DFT (PBE) gives LaGeAlTiO6 in F-43m a frequency of the lowest Γ-point optical mode (negative values denote imaginary frequencies) of -198.7 cm⁻¹.
DFT (PBEsol) predicts that Heusler VMn2Al in Fm-3m (remark: doubtful) has an average DOS within approximately ±0.4 eV of the Fermi level of 0.695 states/eV per atom and a largest on-site spin moment of 1.343 Bohr magnetons. Experimentally, VMn2Al (Fm-3m) has an ordered moment of 1.5 μB (L21, for Mn, 298 K, neutron powder diffraction).
DFT (r2SCAN) predicts that PbSi3C2Ge2 in Amm2 has an average DOS within approximately ±0.2 eV of the Fermi level of 0.225 states/eV per atom.
PET-OMAD-S (machine-learned potential) predicts that Hf2Zr3TiN6 in P3m1 has an arithmetic mean of the Voigt and Reuss shear moduli of 141.3 GPa, an aggregate Young's modulus Y (VRH) of 356.4 GPa, a single-crystal elastic constant C11 of 425.3 GPa, a single-crystal elastic constant C12 of 136.9 GPa, a single-crystal elastic constant C13 of 186.3 GPa and a single-crystal elastic constant C33 of 373.0 GPa.